Calculated properties

Al4Pt2NiRh (Imm2, #44), -1.6% uniaxial strain along [010] by DFT-PBEsol → density of states within about 0.4 eV of the Fermi energy 0.426 states/eV per atom
Cu7YO12 (Im-3, #204) by SG4 → density of states within about 0.4 eV of the Fermi energy 0.437 states/eV per atom
FeCo6Ga3 (P21/m), +3% uniaxial strain along [100] by DFT-r2SCAN → density of states within about 0.4 eV of the Fermi energy 0.492 states/eV per atom, spin polarisation in the vicinity of the Fermi level -30.84 %, maximum local spin moment 3.065 μB, E_strain 7.168 meV/atom, uniaxial stress σ (positive in tension) 6.310 GPa
GaNiZr4 (P4/mcc, #124), at 6 GPa by WC+SOC → density of states within about 0.4 eV of the Fermi energy 1.203 states/eV per atom